| Compound | Space group | Functional | Result |
|---|---|---|---|
| Ba2CaB6O12 | R-3c | r²SCAN | average on-site IFC (Ba) 94 N/m; average on-site IFC (Ca) 139 N/m; average on-site IFC (B) 655 N/m; average on-site IFC (O) 391 N/m |
| KSbO2 | C2/c | r²SCAN | average on-site IFC (K) 42 N/m; average on-site IFC (Sb) 328 N/m; average on-site IFC (O) 168 N/m |
| (HNO3)(XeF2) | Pnma | r2SCAN+rVV10 | average on-site IFC (Xe) 210 N/m; average on-site IFC (N) 962 N/m; average on-site IFC (H) 247 N/m; average on-site IFC (O) 455 N/m; average on-site IFC (F) 104 N/m |
| NiBi3 | Pnma | r2SCAN+rVV10 | average on-site IFC (Ni) 95 N/m; average on-site IFC (Bi) 62 N/m |